## the gas-phase reaction AlH(N(CH3)2)2 → AlH(N(CH3)2) + N(CH3)2
ωB97M(2)//PBE0-D3(BJ) results
remark: not checked against measurements
enthalpy of reaction at 298 K: 387.6 kJ/mol

## gas-phase reaction AlHI2 → AlI2 + H
ωB97M(2)//PBE0-D3(BJ) results
remark: not checked against measurements
enthalpy of reaction at 298 K: 336.0 kJ/mol

## gas-phase oxidative addition Ir(MeCp) + H2 → IrH2(MeCp)
ωB97M-V//ωB97X-D3(BJ) results
remark: this method missed its lab check on transition metals' reaction enthalpies; strong spin-orbit coupling is left out
ΔH$_{rxn}$ at 298 K: -263.6 kJ/mol
reaction Gibbs free energy (T = 100 °C, p = 1 bar): -212.7 kJ/mol
reaction Gibbs free energy (T = 200 °C, p = 1 bar): -198.9 kJ/mol
reaction Gibbs free energy (T = 300 °C, p = 1 bar): -185.0 kJ/mol
reaction Gibbs free energy (T = 400 °C, p = 1 bar): -171.1 kJ/mol

## gas-phase reaction CrCp2 + NH3 → CrCp(NH2) + CpH
ωB97M(2)//PBE0-D3(BJ) results
remark: not checked against measurements; far from the other functionals; a ground state's spin is unsure
enthalpy of reaction at 298 K: 176.6 kJ/mol

## gas-phase reaction InMe2(NHtBu) → InMe2(NH2) + Me2C=CH2
r2SCAN-D4//PBE0-D3(BJ) results
remark: not checked against measurements
enthalpy of reaction at 298 K: 62.1 kJ/mol

## gas-phase reaction Ti(CH3)Cl3 → TiCl3 + CH3
r2SCAN-D4//PBE0-D3(BJ) results
enthalpy of reaction at 298 K: 226.3 kJ/mol

## the gas-phase reaction SiH3I → SiH2 + HI
PBE0-D3(BJ) results
enthalpy of reaction at 298 K: 315.7 kJ/mol
entropy of reaction, ΔS$_{rxn}$ (T = 298 K, P = 1 bar): 143 J/(mol K)

## gas-phase reaction NHCHCHNH → NHCHCN + H2
PBE0-D3(BJ) results
remark: not checked against measurements
enthalpy of reaction at 298 K: 92.8 kJ/mol
ΔS$_{reaction}$ (T = 298 K, P = 1 bar): 130 J/(mol K)

## the gas-phase reaction GeMe4 + H2S → GeMe3(SH) + CH4
ωB97M-V//PBE0-D3(BJ) results
remark: not checked against measurements
enthalpy of reaction at 298 K: -68.4 kJ/mol
Gibbs free energy of reaction at 298 K and 1 bar: -71 kJ/mol
Gibbs free energy of reaction at 500 K and 1 bar: -73 kJ/mol
Gibbs free energy of reaction at 700 K and 1 bar: -74 kJ/mol

## the gas-phase reaction BBr3 + H2O → BBr2(OH) + HBr
CCSD(T)//PBE0-D3(BJ) results
enthalpy of reaction at 298 K: -65.0 kJ/mol

## the gas-phase protolysis RhCl(CO)2 + HCOOH → Rh(HCOO)(CO)2 + HCl
ωB97M-V//ωB97X-D3(BJ) results
remark: this method missed its lab check on transition metals' reaction enthalpies
ΔH$_{rxn}$ at 298 K: -33.6 kJ/mol
reaction Gibbs free energy (T = 100 °C, p = 1 bar): -17.8 kJ/mol
reaction Gibbs free energy (T = 200 °C, p = 1 bar): -13.8 kJ/mol
reaction Gibbs free energy (T = 300 °C, p = 1 bar): -9.9 kJ/mol
reaction Gibbs free energy (T = 400 °C, p = 1 bar): -6.2 kJ/mol

## the gas-phase reaction Al(C2H5)2(CH3) → AlH(C2H5)(CH3) + C2H4
r2SCAN+rVV10//PBE0-D3(BJ) results
remark: the same calculation in ωB97M-V missed its lab check
enthalpy of reaction at 298 K: 128.2 kJ/mol

## gas-phase reaction Se(OiPr)2 → SeH(OiPr) + Me2CO
ωB97M(2)//PBE0-D3(BJ) results
remark: not checked against measurements
enthalpy of reaction at 298 K: 11.4 kJ/mol

## gas-phase reaction BH2F → BHF + H
PBE0-D3(BJ) results
remark: not checked against measurements
enthalpy of reaction at 298 K: 419.6 kJ/mol
ΔS$_{reaction}$ (T = 298 K, P = 1 bar): 120 J/(mol K)

## the gas-phase reaction RuI3 → RuI2 + I
ωB97M(2)//PBE0-D3(BJ) results
remark: not checked against measurements; spin-orbit coupling is treated only roughly
enthalpy of reaction at 298 K: 172.4 kJ/mol

## gas-phase reaction Ta(tBu)Cl4 → TaHCl4 + Me2C=CH2
PBE0-D3(BJ) results
remark: not checked against measurements
enthalpy of reaction at 298 K: 93.5 kJ/mol
entropy of reaction, ΔS$_{rxn}$ (T = 298 K, P = 1 bar): 170 J/(mol K)

## gas-phase reaction NbI5 → NbI4 + I
optB88-vdW//PBE0-D3(BJ) results
remark: not checked against measurements
enthalpy of reaction at 298 K: 162.9 kJ/mol

## gas-phase reaction BiH2(CF3) → BiH + CHF3
ωB97M(2)//PBE0-D3(BJ) results
remark: not checked against measurements; spin-orbit coupling is treated only roughly
enthalpy of reaction at 298 K: -35.3 kJ/mol

## gas-phase reaction Si(CH3)3(OCH3) + cyclo[CH2SiH2CH2SiH2] → Si(CH3)3(CH2SiH2CH2SiH2OCH3), second reactant: a molecular model of a carbosilane ring of two Si; surface modeled: a low-k organosilicate
PBE0-D3(BJ)//ωB97X-D3(BJ) results
remark: not checked against measurements
ΔH$_{rxn}$ at 298 K: -86.2 kJ/mol

## the gas-phase reaction Mo(NtBu)2(OiPr)2 → Mo(NtBu)2(OH)(OiPr) + propene
PBE0-D3(BJ) results
remark: not checked against measurements
enthalpy of reaction at 298 K: 82.1 kJ/mol
entropy of reaction, ΔS$_{rxn}$ (T = 298 K, P = 1 bar): 192 J/(mol K)

## gas-phase reaction MoCl4 → MoCl3 + Cl
rev-vdW-DF2//PBE0-D3(BJ) results
enthalpy of reaction at 298 K: 363.5 kJ/mol

## gas-phase reaction Si(CH3)2(N(CH3)2)2 + cyclo[OSiH2OSiH2OSiH2] → Si(CH3)2(N(CH3)2)(OSiH2OSiH2OSiH2N(CH3)2), second reactant: a molecular model of a siloxane ring of three Si; surface modeled: silica
PW6B95-D3(BJ)//ωB97X-D3(BJ) results
remark: not checked against measurements
ΔH$_{rxn}$ at 298 K: -58.6 kJ/mol

## the gas-phase reaction Zn(NEtMe)2 → Zn(NHMe)(NEtMe) + C2H4
ωB97M-V//PBE0-D3(BJ) results
remark: not checked against measurements
enthalpy of reaction at 298 K: 82.6 kJ/mol
Gibbs free energy of reaction at 298 K and 1 bar: 31 kJ/mol
Gibbs free energy of reaction at 500 K and 1 bar: -6 kJ/mol
Gibbs free energy of reaction at 700 K and 1 bar: -42 kJ/mol

## gas-phase reaction ZnBr2 → ZnBr + Br
ωB97M-V//PBE0-D3(BJ) in PySCF results
enthalpy of reaction at 298 K: 367.1 kJ/mol